Computed values

RPBE predicts that an alpha-MoSi2(110) slab (remark: on (110), next to Mo and Si) has a RPBE activation energy for N2 dissociation from the gas phase of 1.08 eV and a dissociative chemisorption energy of N2 with fragments on neighbouring sites at the RPBE level of -0.71 eV.
DD-r2SCANH with spin-orbit coupling predicts that rhombohedral RhAgS2 in R3m has a computed E_gap of 1.2 eV.
Experimentally, BiTlS2 (R-3m) has a band gap of 0.4 eV. hybrid DFT (HSE06) gives rhombohedral BiTlS2 in R-3m a computed smallest direct gap of 0.98 eV, a mass per unit volume of 7.25 g/cm^3 and a decomposition energy (negative if stable) of -16 meV per atom.
hybrid DFT (HSE06) gives hexagonal Nb3Pb5O12F in P63/m a computed E_gap of 4.5 eV.
hybrid DFT (HSE06) predicts that orthorhombic Ag2SrGeSe4 in I222 has a computed E_gap of 0.7 eV.
r2SCAN+U+rVV10 predicts that InCrO3 in Pnma has a K0 of 218 GPa.
DFT (r2SCAN) gives monoclinic KAsSe2 in Cc an E_form of -0.7 eV per atom.
DFT (r2SCAN) predicts that an A15 IrNb3(321) slab has a work function φ of 3.9 eV.
DFT (r2SCAN) predicts that the (10-10) surface of Ca2HgN in P63/mmc has a work function φ of 2.3 eV.
r2SCAN+rVV10 gives the (121) surface of BaGa2As2 in P21/c an ionization energy (IE) calculated with a semilocal XC functional of 4.04 eV and an electron affinity χ from a semilocal functional of 2.55 eV.
r2SCAN+rVV10 gives an orthorhombic RbMgAsO4·6H2O(110) slab in Pmn21 an electron affinity χ from a semilocal functional of 1.90 eV and an ionization energy (IE) calculated with a semilocal XC functional of 6.93 eV.
r2SCAN, against HSE06's band edges predicts that a H interstitial in orthorhombic GeO in P212121 has a depth of the donor charge transition level from the CBM of 0.59 eV, a deepest defect level measured from the nearest band edge of 0.59 eV, an acceptor level position above Ev of 1.05 eV and a formation energy of H_i⁺ at the VBM of 0.70 eV.